a Si vacancy near the interface of nitrided SiO2 on the polar faces of 4H-SiC, 1.3 Å into the 4H-SiC from interface 2, the C face, (000-1), of 4H-SiC against nitrided SiO2, at a site bonded to 2 C + 2 N
functional: HISS
remark: one site in one model; a metastable level in HSE06; the defect moves or rebonds away from this site; includes a wider rearrangement of the stack; not converged with the cell's size; the same calculation in HSE06 missed its lab check
E$_{t}$ − E$_{v}$ (+2/+1), 4H-SiC: 1.86 eV
E$_{t}$ − E$_{v}$ (+1/0), 4H-SiC: 1.82 eV